Computed values

the second transition state in the aqueous oxidation of the Ga-P bond of Ga(OH)2(H2O)-PH2 (a cluster model of GaP) by H2O2 (6 further explicit waters, etchant at 1 mol/L, multistep oxidation; at this point: H transfer) was studied in ωB97M-V/SMD//B3LYP-D4, where its WBI(Ga–P_leaving) equals 0.80, its IAO net charge q(Ga) of the central atom equals 1.13 e and its partial charge on the leaving phosphorus from intrinsic atomic orbital analysis equals 0.06 e.